DFT results

Formula & Functional & Remark & log10 of the forward rate coefficient in s⁻¹ at 200 °C & log10 of the forward rate coefficient in s⁻¹ at 300 °C & log10 of the forward rate coefficient in s⁻¹ at 400 °C & log10 of the reverse rate coefficient in s⁻¹ per surface site at 300 °C, for unit coverages of the reacting species & Reactive sticking coefficient at 300 °C (log10) \\
\hline
surface reaction CH3OH_ads → CH3O_ads + H_ads on tetragonal MoSi2(110) terminated by both Mo and Si atoms & harmonic transition-state theory on rev-vdW-DF2 & this method missed its lab check on barriers & 4.7 & 6.1 & 7.1 & 1.2 & -2.9 \\